Formula; Symmetry; Case; Functional; Remark; Result
amorphous SiO2 bearing 4.1 OH groups per square nanometer; -; "Si atom (in ClSi; bonded to Cl, and to 3 O of the surface) of the adsorbed product of the step O-H* + (O)2SiCl2* → (O)3SiCl* + HCl (earlier: SiCl4 binds at O-H and loses Cl as HCl, then the grafted group loses Cl as HCl to another O-H), adsorbed at a surface density of 0.69 × 10¹⁴ per cm²"; r2SCAN on r2SCAN+rVV10 geometries; "one small patch, and a learned potential made the glass; the surface is metastable, as it has a lower form; the product may have lower forms"; "Bader charge of Si (ground state) 3.15 e; Bader charge of Si (with the core hole, counting its charge) 3.17 e; adsorbate's gain of Bader electrons with the core hole (which overstates the charge transfer) 0.59"
Ir(111)-(2×2) with 0.25 ML of O in fcc sites; -; "Si atom (in C3H9Si; bonded to 3 C, and to O of the surface) of reacted SiHMe3 (split into C3H9Si (on O) and H (on O)), adsorbed at a surface density of 0.98 × 10¹⁴ per cm²"; r2SCAN on r2SCAN+rVV10 geometries; other products may be lower; "Bader charge of Si (ground state) 2.88 e; Bader charge of Si (with the core hole, counting its charge) 2.18 e; adsorbate's gain of Bader electrons with the core hole (which overstates the charge transfer) 0.39"
amorphous Si3N4 with 4.3 NH2 and 4.3 NH per nm²; -; Si atom (bonded to 4 F, and to N of the surface) of intact adsorbed SiF4, coverage 0.86 per nm²; r2SCAN on r2SCAN+rVV10 geometries; "one small patch, and a learned potential made the glass; the surface is metastable, as it has a lower form; at best metastable, as a reacted form is lower"; "Bader charge of Si (ground state) 3.25 e; Bader charge of Si (with the core hole, counting its charge) 3.46 e; adsorbate's gain of Bader electrons with the core hole (which overstates the charge transfer) 0.31"
bare (010) surface of NiSi (space group Pnma, b < a and b < c); -; "surface Si atom (bonded to 4 Ni and Si, and to N of the adsorbate; level with the adsorbate-free surface's top heavy atom) beside intact adsorbed N2O, adsorbed at a surface density of 0.89 × 10¹⁴ per cm²"; r2SCAN on r2SCAN+rVV10 geometries; "the thin slab distorts; the surface is metastable, as it has a lower form; at best metastable, as a reacted form is lower; a bond of the surface opens"; "Bader charge of Si (ground state) 0.91 e; Bader charge of Si (with the core hole, counting its charge) 0.17 e"
4H-SiC; P63mc; B on C's site, 4H polytype, charge -1, on the C site with 4 Si at 1.89 Å, atom: Si with 3 C at 1.90 to 1.91 Å and 1 B at 1.91 Å, 1.9 Å from the defect; DFT-r2SCAN; -; "Bader charge of Si (ground state) 2.55 e; change in the Bader charge of Si (from the perfect crystal) -0.18 e"
Si(100)-(2×1), with one OH and one H on each dimer, and every OH on the same side of the row; -; "surface Si atom (bonded to 3 Si, and to O of the adsorbate; 4.2 Å below the adsorbate-free surface's top heavy atom; one of 4 alike) beside reacted RuO4 (split into O2Ru (on Si) and 2 × O (on Si)), coverage 0.85 per nm²"; r2SCAN on r2SCAN+rVV10 geometries; other products may be lower; "Bader charge of Si (ground state) 0.66 e; Bader charge of Si (with the core hole, counting its charge) -0.47 e; range of the initial-state Si 2p3/2 shifts over the like atoms (highest less lowest) 0.21 eV"
Si0.5Ge0.5(100)-(2×1), with one H on each dimer atom; -; "surface Si atom (bonded to 2 Si and Ge, and to F of the adsorbate; 2.9 Å below the adsorbate-free surface's top heavy atom) beside reacted ClF3 (split into Cl (on Si) and 3 × F (on Si)), coverage 0.82 per nm²"; r2SCAN on r2SCAN+rVV10 geometries; "one random arrangement of the alloy; other products may be lower"; "Bader charge of Si (ground state) 0.73 e; Bader charge of Si (with the core hole, counting its charge) -0.19 e"
CoSi2(111) without adsorbates, its outer trilayer consisting of one Co plane between two Si planes; -; "surface Si atom (bonded to 3 Co and Si, and to N of the adsorbate; 0.1 Å above the adsorbate-free surface's top heavy atom) beside reacted SiH2(NHtBu)2 (split into C8H21N2Si (on Co and Si) and H (on Co and Si)), adsorbed at a surface density of 0.91 × 10¹⁴ per cm²"; r2SCAN on r2SCAN+rVV10 geometries; other products may be lower; "Bader charge of Si (ground state) 0.93 e; Bader charge of Si (with the core hole, counting its charge) 0.07 e"
sinoite (Si2N2O); -; oxygen divacancy, in the q = 0 charge state; DFT-r2SCAN; the vacancy's electrons may be shared out unevenly; "Bader charge of Si (one atom 3.5 Å from the defect's centre) 3.12 e; Bader charge of N (mean over 2 atoms 3.5 Å from the defect's centre) -2.30 e; Bader charge of Si (one atom 3.7 Å from the defect's centre) 3.12 e; Bader charge of N (mean over 2 atoms 3.7 Å from the defect's centre) -2.30 e; Bader charge of Si (mean over 2 atoms 3.8 Å from the defect's centre) 3.12 e"